Formula	Symmetry	Case	Functional	Remark	Result
cleavage of the Ge–F bond in Ge(OH)3-F by aqueous HF	-	3 extra explicit H2O, [etchant] = 1 M, associative pathway	DLPNO-CCSD(T)/CBS//B3LYP-D4 plus ωB97M-V/SMD solvation	this method missed its lab check	Gibbs free energy of the reactant complex relative to the separated reactants at 25 °C 19.6 kJ mol⁻¹; ΔG_TS1 referenced to the separate reactants (Ge–F bond making and H transfer, T = 25 °C) 36.1 kJ mol⁻¹; free energy ΔG of the reaction intermediate referenced to infinitely separated reactants (adduct, 25 °C) 18.1 kJ mol⁻¹; G(TS2) − G(separated reactants) for Ge–F bond breaking with H transfer at 25 °C 34.8 kJ mol⁻¹; free energy of the product complex with respect to the isolated reactants at 25 °C 19.6 kJ mol⁻¹
the gas-phase protolysis WO(OH)3Cl + H2O → WO(OH)4 + HCl	-	-	PBE0-D3(BJ)//ωB97X-D3(BJ)	the same calculation in ωB97M-V missed its lab check on transition metals' reaction enthalpies	molar reaction enthalpy Δ_rH at T = 298 K 28.1 kJ mol⁻¹
the reaction Zr(CH3CH(CH2)CH3)F3* → ZrF3* + CH3CH(CH2)CH3* on Al-terminated D023-ZrAl3(110)	-	-	RPBE//rev-vdW-DF2	this method puts whole depositions too far uphill	surface reaction energy ΔE, each adsorbate in its own cell 0.19 eV
bare α-Al2O3(0001)	-	reaction Al* + 3 HCl(g) + 2 PEt3(g) → Al vacancy holding 3 H + AlCl3(PEt3)2(g) at a top Al atom (originally bonded to 3 O), 1.37 nm² cell	HSE06-D3(BJ)//r2SCAN+rVV10	not checked against measurements	overall reaction energy, normalized per atom removed -3.84 eV
initially bare W(110), after adding 14.2 F per nm²	-	one impact of a neutral 15 eV Ar atom, incident along the normal, aimed at a point 0.1 Å from the highest atom, which is F, on a line that passes 0.08 Å from F 1.6 Å above the top and 1.37 Å from W at the top, slab at 0 K, depths below the host's highest atom, negative above it	r2SCAN molecular dynamics	one trajectory, not a mean	change in potential energy ΔU at t = 1.3 fs -0.01 eV; change in potential energy ΔU at t = 8.9 fs 0.12 eV; change in potential energy ΔU at t = 16.6 fs 1.74 eV; change in potential energy ΔU at t = 24.6 fs 6.45 eV; change in potential energy ΔU at t = 26.4 fs 6.94 eV; change in potential energy ΔU at t = 57.4 fs 3.97 eV
Zn0.67Mg0.33O in the flat-layer P6_3/mmc-type hexagonal structure (planarity imposed), cation sites 4.17% occupied by Sc and 2.08% vacant for charge neutrality	-	fully relaxed Zn29Mg16Sc2O48 supercell, one special quasi-random structure	r²SCAN	not checked against measurements	relative energy with respect to the wurtzite phase 20.9 meV per formula unit
non-crystalline HfO2 on top of a single WS2 monolayer	-	O atom (bonded to 1 O at 1.46 Å and 2 Hf at 2.25 to 2.26 Å; 0.0 Å from the defect's centre; 1.5 Å into the amorphous HfO2 from the interface) at an O dangling bond (backed by three Hf) (charge +1; 1.5 Å into the amorphous HfO2 from the interface) in a stack	r2SCAN ΔSCF on HSE06+D3(BJ) geometries	atoms' shifts narrowly missed their lab check; one small model of the interface; the defect has rebonded away from its first site	ΔE_B(O 1s) referenced to the average line position inside the a-HfO2 layer without the defect 2.44 eV
amorphous WO3	-	one H2 molecule, at one cell's lowest site, centred 2.9 Å from the nearest atom of the undisturbed glass, closest contact H to O 2.67 Å, at rest	r2SCAN+rVV10	a learned potential made the glass; its cells are open ones, with large voids; a structure isn't fully relaxed	sum of the net Bader charges of the molecule's atoms 0.01 e; bond distance within the molecule 0.746 Å; maximum atomic displacement of the glass 0.06 Å; glass strain energy 0.00 eV
α-cristobalite SiO2(101) surface with 4.9 single silanol groups per nm²	-	C atom (in C2H7Cl2HfN2; bonded to 3 H and N; one of 2 alike) of the adsorbed product of the step O-HfCl3* + Me2NNH2 → O-HfCl2(NHNMe2)* + HCl (earlier: HfCl4 binds at O-H and loses Cl as HCl), surface coverage 0.61 nm⁻²	r2SCAN ΔSCF on r2SCAN+rVV10 geometries	its lab check passed, but had no case like this; the product may have lower forms	C 1s core-level binding energy (CLBE, from the surface's pre-adsorption vacuum level, aligned to one measured peak) 290.89 eV
3C-SiC(001) 2×1 covered by H	-	reaction NH3(g) + H* → NH2* + H2(g) (exchange with a surface group; the two bonds swap partners) at a surface Si atom, periodic surface cell, 1.52 nm²	transition-state theory on r2SCAN+rVV10	not checked against measurements	log10 r (r in s⁻¹ per free site), from the gas phase at 1 Torr and 1100 °C -2.9; log10 r (r in s⁻¹ per free site), from the gas phase at 1 Torr and 1350 °C -2.1; log10 r (r in s⁻¹ per free site), from the gas phase at 1 Torr and 1600 °C -1.4
O-doped GaSb (F-43m, 2.7×10²⁰ cm⁻³, 1.56% of Sb sites substituted)	-	neutral dopants periodically arranged on sites of 3m symmetry, undoped lattice constants from r2SCAN+rVV10	r²SCAN	not checked against measurements; another form is close in energy, and other methods may prefer it	mean bond distance between the oxygen atom and its first neighbours 2.362 Å; d_min(O–NN) 2.010 Å; longest O nearest-neighbor bond length 3.420 Å; O offset from the regular lattice position 0.54 Å; mean nearest-neighbour distance at the substitution site in the pristine host 2.643 Å; theoretical strain-only band gap change ΔE_g on doping 0.051 eV
conversion of [Sn(NH2OH)(H2O)4]²⁺ to [Sn(NH2OH)2(H2O)2]²⁺ in water with uptake of one NH2OH and loss of 2 H2O	-	ligand, in any protonation state: hydroxylamine	DLPNO-CCSD(T)/CBS//B3LYP-D4 plus ωB97M-V/SMD solvation with no outer waters	the same calculation in ωB97M-V/SMD missed its lab check; the method's mean absolute error on like measurements is 9.5 log units	log10 of the association constant at 25 °C 4.7
product complex of the vapor-phase ligand exchange Cu(C5H7O2)2 + SiH2I2 → Cu(C5H7O2)I + SiH2IOC(CH3)(CHC(CH3)(O))	-	doublet; acac: acetylacetonate	ωB97M-V//ωB97X-D3(BJ)	not checked against measurements	enthalpy at 298 K with respect to the infinitely separated reactants -77.3 kJ mol⁻¹
borophosphosilicate glass with three B and two P to 14 Si (modelled as Si28B6P4O75)	-	reaction B-O + CH3OH → B-OCH3 + H-O of one molecule with one B-O bond, at one 1.38 Å bond picked for a low transition state, with the attacked B bonded to 3 O, and the leaving O to 1 B and 1 Si at an angle of 127° to the bond	r2SCAN+rVV10	this method missed its lab check on reaction energies; the glass is a bond-switching model	reaction energy relative to the gas-phase molecule and the pristine glass (negative = exothermic) -0.69 eV
wurtzite ZnO	P63mc	S on O's site next to a vacancy of Zn, charge -1, spin 1/2, about Cs symmetry, nucleus: Zn with 3 O at 1.94 to 1.96 Å and 1 S at 2.31 Å, 2.31 Å from the atom with the most spin	PBEsol on HSE06 geometries	this charge is never the stable one; the isotropic part lacks core polarization	isotropic part of the zinc-67 hyperfine coupling -3.64 MHz; ⁶⁷Zn anisotropic hyperfine constant b (A∥ = a + 2b) 1.96 MHz
β-Ga2O3	C2/m	Ca on Ga's site next to F on O's site, charge +1, spin 1/2, on the O site with 3 Ga at a mean 1.91 Å and the Ga site with 6 O at a mean 2.00 Å, about C1 symmetry, nucleus: Ga with 6 O at 1.94 to 2.08 Å, 4.4 Å from the atom with the most spin	DD-PBE0 on HSE06 geometries	-	⁶⁹Ga quadrupole coupling constant 12.0 MHz; spin density integrated over the atom's Voronoi cell 0.000 electrons